Simulation summary

With DFT-r2SCAN, we obtain for Sn2Fe3Ge in P6/mmm a calculated energy band gap of 0.00 eV.

Calculations on PdAsS in P213 (wavelength: 633, thickness: 10) with DFT-PBEsol yield a CIELAB chroma C*_ab of 8, a flat-surface solar absorptance of 49 %, a visible light transmittance of a 10 nm thick film of 34 % and a spectral bandwidth of optical hyperbolicity of 0.00 eV.

Calculations on MgBaSbH in P4/nmm with DFT-r2SCAN yield an average volume per atom of 25.9 Å³/atom.

With DFT-HSE06, we obtain for CsClF2 in R-3m an average volume per atom of 23.2 Å³/atom.

Calculations on NaSiB3 in R-3m with DFT-r2SCAN yield an average volume per atom of 11.8 Å³/atom.

With DFT-r2SCAN, we obtain for wurtzite ZnO in P63mc a formation energy per atom of -1.63 eV/atom. Experiment gives ZnO (P63mc) a formation enthalpy of -350.5 kJ/mol, or -1.816 eV/atom (wurtzite, 298.15 K).

Calculations on TiLi2K2Se4 in P2/c with DFT-r2SCAN yield a total magnetic moment per atom of 0.00 Bohr magnetons per atom.

With r²SCAN+rVV10, we obtain for InSeBr (indium selenide bromide) in P3m1 an exfoliation energy per unit area of 15.3 meV Å⁻².

With DFT-PBEsol, we obtain for Ta2O5 (tantalum pentoxide) in I41/amd (remark: without LO-TO splitting) a top zone-centre optical mode of 980 cm⁻¹.

With DFT-r2SCAN, we obtain for NbZrGe2Sb2 in P4mm an average volume per atom of 20.1 Å³/atom.

Calculations on 1T-molybdenum disulfide with r²SCAN+rVV10 yield a formation energy per atom of -0.70 eV/atom. Experimentally, MoS2 (hexagonal, P63/mmc) has a formation enthalpy of -275.7 kJ/mol, or -0.9525 eV/atom (298 K).

Calculations on LuScSe3 in R-3 (gap: own, wavelength: 589, thickness: 500) with r²SCAN with independent particles and optB88-vdW's gap, at long wavelengths yield a zero-frequency IPA refractive index n(0) of 2.92 and a long-wavelength birefringence in the independent-particle approximation of 0.013.